LAK predicts that C-for-N substitution in a monoclinic HfO₂(010) stack with TiN(001) electrodes on both sides (electrode plane in contact with the oxide, interface 1, first shell of 5 Ti, defect coverage 9.4×10¹³ cm⁻²) (remark: one site in one model; not checked against measurements) has a formation energy E_form at the metal electrode's Fermi level (chemical potentials from graphite and the N₂ molecule) of 2.09 eV.